DFT results

Formula & Theory & log10 p (cm^-3) & Dopant supersaturation [eV] \\
\hline
4H-SiC, doped with 10^18.3 cm⁻³ Al, grown at 1700 °C with anion share 1 & r²SCAN & 17.67 & -1.34 \\
WS2 with 10^19.5 arsenic dopant atoms per cubic centimetre, synthesized at 1100 °C with the anion share set to 0.85 & r²SCAN & 18.99 & 0.949 \\